orthorhombic La3BiO7 in Cmcm, No. 63 was studied in DFT (r2SCAN), where its net moment equals 0.00 μB per atom.